transition-state theory on rev-vdW-DF2//r²SCAN+rVV10 predicts that the reaction [C2H3O2]* + CoCp2 → C5H5* + [C2H3O2]Co(C5H5) (CoCp2 = bis(cyclopentadienyl)cobalt) at a full inhibitor layer of acetic acid (bound by AcOH + OH* → C2H3O2* + H2O; 3.4 per nm²), less one molecule per cell, on amorphous SiO2 surface with an OH density of 4.1 nm⁻² (1.45 nm² cell, gas at 10 Pa) (remark: not checked against measurements; a higher saddle may lie on the way; from a constrained structure, not a true saddle; one patch of a glass that a learned potential made; the slab has a lower form; with estimated vibrations) has a base-10 logarithm of the unimolecular rate constant from the adsorbed state in s⁻¹ at 250 °C of -8.6.